formula, system, functional, remark, site-averaged magnitude of C_Q for ¹¹⁵In (12 sites with In in that position) [MHz], smallest ¹¹⁵In NMR quadrupolar coupling magnitude C_Q among 12 sites where the atom in question is indium [MHz], maximum magnitude of the ¹¹⁵In quadrupolar coupling constant C_Q over 12 In sites [MHz], spread (1 s.d.) in the absolute value of the nuclear quadrupole coupling constant C_Q of ¹¹⁵In among 12 sites where the atom is indium [MHz], mean magnitude of the ¹¹⁵In quadrupolar coupling constant C_Q over the 8 sites coordinated by 5 O [MHz]
low-density amorphous InGaZnO4 (5.53 g/cm³), metal atom (of those within 4 Å) whose 1s level changes most at interstitial H (charge +1), HSE06 on r2SCAN geometries, "such values missed their lab check, which had only other elements; a learned potential made the glass; some sites include a lasting rearrangement of the glass", 263, 173, 346, 50, 279